We ran r2SCAN+D3(BJ) on Y6S3Te2Se4 (space group P1) and found that its harmonic average of the effective mass of holes over crystal directions is 1.002 m_e and its enthalpy of mixing ΔH<sub>mix</sub> from the R3m end members Y<sub>2</sub>SSe<sub>2</sub> and Y<sub>2</sub>STe<sub>2</sub> is 13.45 meV atom⁻¹.